Simulation summary

| formula | case | theory | remark | result |
|---|---|---|---|---|
| m-zirconia | Ba-on-Zr substitution, net spin 1 μB at charge +1 and 0 μB at charge 0 | HISS | the same atoms are lower as another defect; such values missed their lab check | PL FWHM (0 K, electron capture, initial charge +1) 0.63 eV |
| monoclinic hafnium oxide | Ni at an interstitial site, net spin 0 μB at charge 0 and 1 μB at charge -1 | r2SCAN | one charge is never the lowest (negative U); one charge would lose its carrier to a band; the host also self-traps holes; such values missed their lab check | emission bandwidth at 0 K for hole capture by a center of charge -1 0.52 eV |